Calculated properties

Task: estimate the DFT-PBEsol result for perovskite CaTiO3 with 1 Ti for Ca and 1 Ca vacancy in 8 formula units (lowest arrangement found, stress-free) (remark: not checked against measurements).
Answer: energy relative to 0.75 perovskite CaTiO3 + 0.375 rutile TiO2 155.7 meV per formula unit